According to TASK, V_Si close to the interface between nitrided SiO2 and the polar faces of 4H-SiC (5.8 Å into the 4H-SiC from interface 1, the Si face, (0001), of 4H-SiC against nitrided SiO2, at a site bonded to 4 C) (remark: one site in one model; the defect moves or rebonds away from this site; the same calculation in HSE06 missed its lab check) has a defect level (0/-1) above EV of 4H-SiC of 1.10 eV.